According to LAK ΔSCF on r2SCAN geometries, an In atom (with a share of the trapped electrons; neighbours O at 2.10, 2.16, 2.18, 2.20 and 2.57 Å; nearest metal In at 3.04 Å; 1.93 Å from the defect) at an O vacancy (charge 0; the missing O was bonded to 3 In; nearest metals In at 1.8 Å, In at 1.9 Å, In at 2.3 Å, Ga at 3.2 Å and Zn at 3.6 Å) in amorphous InGaZnO4 of low density (4.75 g/cm³) (remark: not checked against measurements; a learned potential made the glass) has an In 3d core-level shift (CLS) from the mean In binding energy in the pristine film of -0.64 eV.

At the LAK ΔSCF on r2SCAN geometries level, an In atom (neighbours O at 2.01, 2.05, 2.08, 2.26 and 2.34 Å; nearest metal In at 3.27 Å; 2.51 Å from the defect) at an O vacancy (charge +2; the missing O was bonded to 3 In and 1 Zn; nearest metals In at 2.5 Å, In at 2.5 Å, In at 2.6 Å, Zn at 2.7 Å and In at 3.3 Å) in amorphous In-Ga-Zn oxide (In:Ga:Zn = 10:1:1) (remark: not checked against measurements; a learned potential made the glass; without the cell's charged background, about 0.2 eV higher per unit of positive charge) shows an In 3d core-level shift (CLS) from the mean In binding energy in the pristine film of 0.18 eV.